Calculated properties

| compound | case | theory | remark | zero-field splitting D (spin-spin part only) [MHz] | size of the zero-field splitting E (spin-spin part only) [MHz] |
|---|---|---|---|---|---|
| 4H-SiC | Zn_Si defect, polytype: 4H, charge: 0, electron spin: 1, site: hexagonal Si, symmetry: ~Cs | HSE06 | such values missed their lab check; not corrected for spin contamination; values under 150 MHz may be the supercell's | 1906 | 38 |